{"compound": "hexagonal SrF₂", "space_group": "P6̄2m", "method": "r2SCAN meta-GGA", "specific heat at constant volume at 298 K [kJ/(kg K)]": 0.540}
{"compound": "CuAu-ordered AlCuSe₂", "space_group": "P4̄m2", "method": "r2SCAN+rVV10", "specific heat at constant volume at 298 K [kJ/(kg K)]": 0.373}
{"compound": "monoclinic Cr₁₁K₃S₁₈", "space_group": "C2/m", "method": "r2SCAN meta-GGA", "specific heat at constant volume at 298 K [kJ/(kg K)]": 0.559}
{"compound": "Mg2ZnF6", "space_group": "Pnnm", "method": "r2SCAN meta-GGA", "specific heat at constant volume at 298 K [kJ/(kg K)]": 0.813}
{"compound": "Ag2MgSiTe4", "space_group": "I-42m", "method": "r2SCAN+rVV10", "specific heat at constant volume at 298 K [kJ/(kg K)]": 0.243}
{"compound": "trigonal V₂Pd₃S₈", "space_group": "P3̄m1", "method": "r2SCAN+rVV10", "specific heat at constant volume at 298 K [kJ/(kg K)]": 0.415}
{"compound": "rhombohedral IrScSr₃O₆", "space_group": "R3̄c", "method": "r2SCAN meta-GGA", "specific heat at constant volume at 298 K [kJ/(kg K)]": 0.376}
{"compound": "orthorhombic NbCa₂N₃", "space_group": "Cmc2₁", "method": "r2SCAN meta-GGA", "specific heat at constant volume at 298 K [kJ/(kg K)]": 0.533}
{"compound": "BaZn(SO4)2", "space_group": "P-3", "method": "r2SCAN meta-GGA", "specific heat at constant volume at 298 K [kJ/(kg K)]": 0.506}
{"compound": "triclinic MgSe₂O₇", "space_group": "P1̄", "method": "r2SCAN meta-GGA", "specific heat at constant volume at 298 K [kJ/(kg K)]": 0.605}
{"compound": "cubic Zn₄B₆O₁₃", "space_group": "I4̄3m", "method": "r2SCAN meta-GGA", "specific heat at constant volume at 298 K [kJ/(kg K)]": 0.596}
{"compound": "tetragonal HgMgSi₂P₄", "space_group": "I4̄", "method": "r2SCAN meta-GGA", "specific heat at constant volume at 298 K [kJ/(kg K)]": 0.414}
{"compound": "orthorhombic Na₂SiO₃", "space_group": "Cmc2₁", "method": "r2SCAN meta-GGA", "specific heat at constant volume at 298 K [kJ/(kg K)]": 0.890}
{"compound": "triclinic BaSbF₇", "space_group": "P1̄", "method": "r2SCAN meta-GGA", "specific heat at constant volume at 298 K [kJ/(kg K)]": 0.477}
{"compound": "Ga₂SrSi₂O₈ feldspar", "method": "r2SCAN meta-GGA", "specific heat at constant volume at 298 K [kJ/(kg K)]": 0.539}
{"compound": "tetragonal NiCa₂N₂", "space_group": "I4/mmm", "method": "r2SCAN meta-GGA", "specific heat at constant volume at 298 K [kJ/(kg K)]": 0.612}
{"compound": "monoclinic V₂FeCuO₇", "space_group": "C2", "method": "r2SCAN+U", "specific heat at constant volume at 298 K [kJ/(kg K)]": 0.621}
{"compound": "cubic Ac₃CsF₁₀", "space_group": "Fm3̄m", "method": "r2SCAN meta-GGA", "specific heat at constant volume at 298 K [kJ/(kg K)]": 0.319}
{"compound": "monoclinic Nd₂S₃O₁₂", "space_group": "C2/c", "method": "r2SCAN meta-GGA", "specific heat at constant volume at 298 K [kJ/(kg K)]": 0.477}
{"compound": "orthorhombic K₂Na(CO₃)(HCO₃)·2H₂O", "space_group": "Pnma", "method": "r2SCAN+rVV10", "specific heat at constant volume at 298 K [kJ/(kg K)]": 0.986}
{"compound": "tetragonal ordered Cd₀.₅Zn₀.₅S", "space_group": "P4̄m2", "method": "r2SCAN meta-GGA", "specific heat at constant volume at 298 K [kJ/(kg K)]": 0.378}
{"compound": "cubic Sc₂MgO₄", "space_group": "Fd3̄m", "method": "r2SCAN meta-GGA", "specific heat at constant volume at 298 K [kJ/(kg K)]": 0.737}
{"compound": "CaFe2O4-type Dy₂BaS₄", "method": "r2SCAN+rVV10", "specific heat at constant volume at 298 K [kJ/(kg K)]": 0.276}
{"compound": "Cu(NO3)2", "space_group": "P-1", "method": "r2SCAN+rVV10", "specific heat at constant volume at 298 K [kJ/(kg K)]": 0.728}